Calculated properties

Compound & Symmetry & Functional & Formation energy [eV/atom] \\
\hline
Pd4Pt2Au & C2/m & r2SCAN meta-GGA & -0.03 \\
ZrIr$_{2}$Zn & P4/mmm, no. 123 & r2SCAN meta-GGA & -0.70 \\
Na6HfF12 & P-1 & r2SCAN meta-GGA & -2.93 \\
C$_{10}$H$_{10}$O$_{6}$ & P$\bar{1}$, no. 2 & r²SCAN+rVV10 & -0.48 \\
BaZn$_{2}$SnBi & P4/nmm, no. 129 & r²SCAN+rVV10 & -0.48 \\
V$_{8}$C$_{2}$N & C2/m, no. 12 & r2SCAN meta-GGA & -0.55 \\
Mo$_{2}$Pt$_{9}$Cu & P4/mmm, no. 123 & r2SCAN meta-GGA & -0.22 \\
Na2LiCdCl5 & Cmc21 & r2SCAN meta-GGA & -1.82 \\